{"compound": "Li2CrO3", "space_group": "C2/c", "method": "r²SCAN+U", "theoretical energy gap [eV]": 1.87}
{"compound": "Cd1 N1 Y3", "space_group": "Pm-3m", "method": "r2SCAN meta-GGA", "theoretical energy gap [eV]": 0.00}
{"compound": "Al6 Ge5", "space_group": "R-3c", "method": "G0W0 with spin-orbit coupling", "theoretical energy gap [eV]": 0.82}
{"compound": "Cd3 Se1 Te2", "space_group": "P3m1", "method": "G0W0 with spin-orbit coupling", "theoretical energy gap [eV]": 1.08}
{"compound": "O7 P2 Si1", "space_group": "P6_3/m", "method": "HSE06 hybrid DFT", "theoretical energy gap [eV]": 8.27}
{"compound": "Ca3C3Br2", "space_group": "Cmcm", "method": "HSE06 hybrid DFT", "theoretical energy gap [eV]": 1.97}
{"compound": "thortveitite-type Sc2Ge2O7", "method": "HSE06 hybrid DFT", "theoretical energy gap [eV]": 6.28}
{"compound": "O24 Ti15 V1", "space_group": "P1", "method": "HSE06 hybrid DFT", "theoretical energy gap [eV]": 0.97}
{"compound": "pyrochlore Lu2Mn2O7", "method": "HSE06 hybrid DFT", "theoretical energy gap [eV]": 2.83}
{"compound": "Pb2 Sn1 Sr1 Te4", "space_group": "R-3m", "method": "HSEsol", "theoretical energy gap [eV]": 1.08}
{"compound": "Cu1 Ga1 Ge1 S4", "space_group": "I-4", "method": "r2SCAN meta-GGA", "theoretical energy gap [eV]": 1.92}
{"compound": "LiH", "space_group": "Fm-3m", "method": "HSE06 hybrid DFT", "theoretical energy gap [eV]": 3.97}
{"compound": "Hf1 O6 Pb2 Ti1", "space_group": "R3m", "system": "no spin", "method": "r2SCAN meta-GGA", "theoretical energy gap [eV]": 2.99}
{"compound": "Ag3MoSe4", "space_group": "P-43m", "method": "r²SCAN+rVV10", "theoretical energy gap [eV]": 0.00}
{"compound": "H1 O1 Rb1", "space_group": "Cmc2_1", "method": "HSE06 hybrid DFT", "theoretical energy gap [eV]": 5.32}
{"compound": "Mo11 Ta5", "space_group": "P4/mmm", "method": "r2SCAN meta-GGA", "theoretical energy gap [eV]": 0.00}
{"compound": "B2 Cu2 S3 Se1", "space_group": "C2", "method": "HSE06 hybrid DFT", "theoretical energy gap [eV]": 2.57}
{"compound": "LiCaLaH6", "space_group": "P3", "method": "HSE06 hybrid DFT", "theoretical energy gap [eV]": 3.63}
{"compound": "O5 Rb2 Se2", "space_group": "P1", "method": "DD-RSH-CAM with spin-orbit coupling", "theoretical energy gap [eV]": 7.32}
{"compound": "Hf1 O4 W1", "space_group": "P2/c", "method": "HSE06 hybrid DFT", "theoretical energy gap [eV]": 1.41}
{"compound": "Ba3Al2N4", "space_group": "Pnna", "method": "HSE06 hybrid DFT", "theoretical energy gap [eV]": 2.59}
{"compound": "Ba2 H2 O3", "space_group": "R-3m", "method": "HSE06 hybrid DFT", "theoretical energy gap [eV]": 4.66}
{"compound": "Al2 Ca1 O4", "space_group": "P2_1/m", "method": "HSE06 hybrid DFT", "theoretical energy gap [eV]": 6.43}
{"compound": "GaAl4Sb5", "space_group": "Imm2", "experiment": "Al0.8Ga0.2Sb (alloy, F-43m): band gap = 1.49 eV (300 K, cast ingot, p-type 8.6e17 to 2.8e18 cm-3, optical)", "method": "HSE06 hybrid DFT", "theoretical energy gap [eV]": 1.57}